{"compound": "CsKMgPb", "space_group": "Amm2", "method": "DFT (PBEsol)", "computed band gap [eV]": 0.00}
{"compound": "CaCo2Ge2", "space_group": "I4/mmm", "method": "HISS", "computed band gap [eV]": 0.00}
{"compound": "C₅FeO₅", "space_group": "C2/c", "system": "P = 0.5 GPa", "method": "r2SCAN+D3(BJ)", "mean electron effective mass [m_e]": 3.71}
{"compound": "magnesium lanthanum chromium oxide (MgLa₂CrO₆)", "space_group": "R3̄", "method": "DFT (PBEsol)", "computed band gap [eV]": 0.00}
{"compound": "lead beryllium zinc telluride (PbBeZn₂Te₄)", "space_group": "P3m1", "method": "BEEF-vdW", "mean electron effective mass [m_e]": 0.78}
{"compound": "chalcopyrite CdSnP₂", "space_group": "I4̄2d", "system": "[110], [001] shear strain component = +3.6%", "method": "r2SCAN meta-GGA", "hole mass (harmonic mean over directions) [m_e]": 0.154, "energy relative to the unstrained cell [meV/atom]": 4.487, "shear stress [GPa]": 1.562}
{"compound": "cobalt nickel antimonide (CoNi₂Sb₈)", "space_group": "P1̄", "method": "DFT (PBEsol)", "lowest optical phonon at the zone centre (negative if imaginary) [cm⁻¹]": 49.51}
{"compound": "Mg₅Be₂Se₃Te₄", "space_group": "R3m", "method": "DFT (PBEsol)", "volume [Å³/atom]": 26.9}
{"compound": "intermetallic TiVRh", "space_group": "P2/c", "system": "+3% (001) biaxial strain", "method": "r2SCAN meta-GGA", "volume [Å³/atom]": 14.8}
{"compound": "calcium scandium silver telluride (CaScAgTe₃)", "space_group": "Cmcm", "method": "PET-OMAD-S (machine-learned potential)", "remark": "without LO-TO splitting", "highest zone-center phonon frequency [cm-1]": 219}
{"compound": "ZrIr3B", "space_group": "Pm-3m", "method": "PET-OMat-S (machine-learned potential)", "formation energy [eV/atom]": -0.57}
{"compound": "pyrite-type MgSe₂", "space_group": "Pa3̄", "method": "r2SCAN+D3(BJ)", "volume [Å³/atom]": 22.0}
{"compound": "ruthenium cobalt silicide (Ru₂Co₃Si₁₀)", "space_group": "R3̄m", "method": "r2SCAN meta-GGA", "volume [Å³/atom]": 13.4}
{"compound": "intermetallic Mn₃Sn", "space_group": "Fm3̄m", "system": "uniaxially strained by -4.5% along [001]", "method": "HSE06 hybrid DFT", "remark": "not the ground state", "net magnetic moment [μB/atom]": 3.10}
{"compound": "intermetallic NiCo₂CuSn₄", "space_group": "C2/m", "method": "DFT (PBEsol)", "remark": "without LO-TO splitting", "highest zone-center phonon frequency [cm-1]": 251}
{"compound": "NbV₂Se₄Te₂", "space_group": "P3m1", "method": "HSE06+D3(BJ)", "net magnetic moment [μB/atom]": 0.35}
{"compound": "intermetallic Pt₉AlSn₂", "space_group": "P4/mmm", "method": "SCAN", "density of states within about 0.4 eV of the Fermi level [states/eV per atom]": 0.373}
{"compound": "intermetallic YZnSn", "space_group": "P6₃/mmc", "method": "PBEsol+U", "density of states within about 0.2 eV of the Fermi level [states/eV per atom]": 0.452}
{"compound": "NbMnAl", "space_group": "P63/mmc", "method": "MACE-MPA-0 (machine-learned potential)", "elastic constant C44 [GPa]": 33.45, "Poisson's ratio (Hill average)": 0.347, "longitudinal speed of sound in a polycrystal [km/s]": 5.481, "transverse speed of sound in a polycrystal [km/s]": 2.652, "elastic Debye temperature [K]": 358.0}
{"compound": "RuAu6Al", "space_group": "P4/mmm", "method": "TASK", "net magnetic moment [μB/atom]": 0.00}
{"compound": "WIr4Ag3", "space_group": "I4/mmm", "method": "DFT (PBEsol)", "volume [Å³/atom]": 15.1}
{"compound": "manganese mercury selenide (MnHg₃Se₄)", "space_group": "P4̄3m", "system": "-0.5% (111) biaxial strain", "method": "r2SCAN+rVV10", "density of states within about 0.2 eV of the Fermi level [states/eV per atom]": 0.033, "spin polarisation near the Fermi level [%]": 86.04, "largest spin moment on one atom [μB]": 4.355, "energy relative to the unstrained cell [meV/atom]": 0.346, "mean in-plane stress, positive in tension [GPa]": -0.384}
{"compound": "barium hafnium molybdenum oxide (Ba₂HfMoO₆)", "space_group": "Fm3̄m", "method": "AM05", "remark": "doubtful: it includes the strain energy of another functional's geometry", "formation energy [eV/atom]": -2.81}
{"compound": "WCrSi₄C₆", "space_group": "P3m1", "system": "+1.6% (0001) biaxial strain", "method": "r2SCAN meta-GGA", "volume [Å³/atom]": 11.2}